Calculated properties

Pb substituting for Ag (PbAg) in AgNiCo2 (space group #139) (sublattice concentration 1/9) was studied in r2SCAN-L (remark: doubtful), where its net spin magnetic moment per cell equals 35.83 Bohr magnetons.